DFT results

DFT (r2SCAN) predicts that the Mo-Ru-Au compound MoRuAu [I4mm, no. 107] has a softest optical mode frequency at q = 0 (negative if unstable) of 97.16 1/cm.
rigid-ion Morse (force field) gives ZnSiO3 [C2/m] (remark: doubtful: it relaxed to a cell whose proportions differ from the given one's by over 8%) a softest optical mode frequency at q = 0 (negative if unstable) of 101.2 1/cm.
hybrid DFT (HSE06) predicts that the Co-Au-Bi compound CoAuBi3 [P2_1/m, no. 11] has a softest optical mode frequency at q = 0 (negative if unstable) of 28.05 1/cm.
DFT (r2SCAN) predicts that gallium aluminum phosphide (GaAl5P6) [P-4m2, no. 115] (under 1 GPa) (remark: doubtful: the differences between the cells may be largely numerical noise or rounding) has a softest optical mode frequency at q = 0 (negative if unstable) of 86.41 1/cm.
DFT (r2SCAN) predicts that InAl6Sb3As4 [C2/m] has a softest optical mode frequency at q = 0 (negative if unstable) of 38.96 1/cm.
DFT (r2SCAN) predicts that hafnium manganese oxide (HfMn2O6) [P-31m, no. 162] (remark: not the ground state) has a softest optical mode frequency at q = 0 (negative if unstable) of 175.5 1/cm.
DFT (PBEsol) predicts that hafnium cobalt boride (HfCo2B2) [I4/mmm, no. 139] has a softest optical mode frequency at q = 0 (negative if unstable) of 174.8 1/cm.
DFT (r2SCAN) predicts that calcium yttrium zinc germanide (CaYZn2Ge2) [P-3m1, no. 164] (lattice fixed to that of CaYCu2Ge2) (remark: doubtful: it relaxed to a cell whose proportions differ from the given one's by over 8%) has a softest optical mode frequency at q = 0 (negative if unstable) of 83.26 1/cm.
r2SCAN+D3(BJ) predicts that Hf3S2Se3Te [P3m1, no. 156] (-2.4% (0001) biaxial strain, out-of-plane dimension fixed) has a softest optical mode frequency at q = 0 (negative if unstable) of 19.29 1/cm.
SevenNet-l3i5 (machine-learned potential) predicts that strontium lanthanum bismuth oxide (Sr2LaBiO6) [R-3, no. 148] (lattice fixed to that of Ca2LaBiO6) has a softest optical mode frequency at q = 0 (negative if unstable) of 55.40 1/cm.
PET-OMat-S (machine-learned potential) predicts that the La-Au-Ga compound La3AuGa2 [P4/mmm, no. 123] (-2.25% (001) biaxial strain, out-of-plane dimension fixed) has a softest optical mode frequency at q = 0 (negative if unstable) of 52.90 1/cm.
MACE-MPA-0 (machine-learned potential) predicts that Pt2Cl5F3 [Cm, no. 8] has a softest optical mode frequency at q = 0 (negative if unstable) of 47.82 1/cm.
PET-OMat-S (machine-learned potential) predicts that the Ru-Cu compound Ru2Cu [P-6m2, no. 187] (lattice fixed to that of Ru2Rh) has a softest optical mode frequency at q = 0 (negative if unstable) of 54.23 1/cm.
SevenNet-l3i5 (machine-learned potential) gives Sr2Li2SSeF2 [P4mm, no. 99] a softest optical mode frequency at q = 0 (negative if unstable) of 79.04 1/cm.
hybrid DFT (HSE06) predicts that the W-Mo-Ru compound WMoRu2 [Pmmm, no. 47] has a softest optical mode frequency at q = 0 (negative if unstable) of 96.17 1/cm.
DFT (PBEsol) gives SrSiN2 [I-42d, no. 122] (lattice fixed to that of SrGeN2) a softest optical mode frequency at q = 0 (negative if unstable) of 110.3 1/cm.